Simulation summary

Task: estimate the LDA result for cubic CaMgCo₄S₈ in F-43m, cubic.
Answer: mixing enthalpy with respect to Fd-3m MgCo₂S₄ and Fd-3m CaCo₂S₄ 6.591 meV per atom